| compound | symmetry | system | theory | remark | result |
|---|---|---|---|---|---|
| formation of the Mg(OH)⁺/OH⁻ ion pair in electron collisions with free Mg(OH)2 molecules | - | - | PBE0-D3(BJ)//ωB97X-D3(BJ) | not checked against measurements | thermochemical threshold at 0 K 10.38 eV |
| cubic InP | F-43m | Y atom occupying an In lattice site, neutral | r2SCAN meta-GGA | - | onsite force constant Φ_ii of the yttrium atom along any direction 9.7 eV/Å² |
| Ta-site Rh in amorphous Ta4N | - | mean over sites | r2SCAN meta-GGA | not checked against measurements; a learned potential made the glass | site-substitution energy against elemental bulk Rh and Ta -0.07 eV |
| one Sb atom on free-standing pristine monolayer 1T-HfSe2 | - | where it lands | r2SCAN+rVV10 | this method missed its lab check | atom–sheet distance, measured from the sheet's mid-plane 2.99 Å |
| Bi/F co-substituted anatase TiO2 with 1 Bi on the Ti sublattice and 1 F on the O sublattice per 8 f.u. | - | lowest arrangement found, stress-free | DFT-LDA | the same calculation in r2SCAN+rVV10 missed its lab check; these methods wrongly put other TiO2 phases below rutile | relative phase energy E − E(rutile) -71.5 meV per formula unit |
| H-adatom-decorated Nb_Mo in isolated 1L 2H-MoTe2 | - | - | HSE06 hybrid DFT | the same atoms are lower as another defect; such sites, shapes and spins missed their lab check | shortest H–Mo interatomic distance at charge -1 1.72 Å; z(H) − z(outer atomic plane), charge state q = -1 0.02 Å; H Bader charge, charge state -1 -0.22 e |
| amorphous InGaZnO_x (In/Ga/Zn molar ratio 4/2/3) | - | O atom (bonded to 1 In, 2 Ga and 1 Zn; 3.23 Å from the defect) at an O vacancy (charge +2; the missing O was bonded to 2 In and 1 Ga; nearest metals In at 2.3 Å, In at 2.3 Å, Ga at 2.4 Å, Zn at 2.6 Å and Zn at 3.4 Å) | r2SCAN meta-GGA | not checked against measurements; a learned potential made the glass; without the cell's charged background, about 0.2 eV higher per unit of positive charge; with the core hole its sign may differ | initial-state ΔBE(O 1s) vs. the O mean in the defect-free film 0.48 eV; initial-state chemical shift of the O 1s XPS binding energy from the same atom's defect-free value 0.16 eV |
| reaction Ru(tmm)(CO)2* → Ru(tmm)(CO)* + CO* on Ru/Si-terminated CsCl-type RuSi(110) | - | tmm: trimethylenemethane | RPBE//rev-vdW-DF2 | this method puts whole depositions too far uphill | surface reaction energy ΔE, each adsorbate in its own cell -0.39 eV |